Calculated properties

Compound & Symmetry & Functional & Density ρ [g/cm³] & Mean nearest-neighbour distance [Å] & Lattice constant a [Å] & Lattice parameter c [Å] & Mean bond length between the As site and its 6 nearest neighbours [Å] \\
\hline
SnAs$_{2}$Se$_{2}$Te$_{2}$ & I$\bar{4}$m2 & DFT (r2SCAN) & 5.989 & 2.795 & 5.835 & 11.10 & 2.874 \\